When the etch step *AlCl + *Cl → AlCl2(g) (the Al is an adatom, and takes Cl from the terrace) on NiAl(110) at a terrace Cl density of 1.1 per nm² (simulation cell with a 0.92 nm² cross-section parallel to the surface) is calculated with transition-state theory on rev-vdW-DF2//r²SCAN+rVV10 (remark: not checked against measurements; a higher saddle may lie on the way; the products lie above the transition state), the log10 of the rate constant of crossing the barrier in s⁻¹ (25 °C) is 11.7, the log10 of the rate constant of crossing the barrier in s⁻¹ (250 °C) is 12.1 and the log10 of the rate constant of crossing the barrier in s⁻¹ (600 °C) is 12.3. We ran transition-state theory on HSE06-D3(BJ)//r²SCAN+rVV10 with a ωB97M-V cluster correction on the reaction GeCl2(g) + H* → GeHCl2* (insertion in a surface bond) at a surface Ge atom next to Si on H-covered Si(001)-2×1 (2.36 nm² cell) (remark: not checked against measurements) and found that its log10 of the rate constant of crossing the barrier in s⁻¹ (from the adsorbed state, 800 °C) is 6.2 and its log10 of the rate constant of crossing the barrier in s⁻¹ (from the adsorbed state, 1000 °C) is 7.2.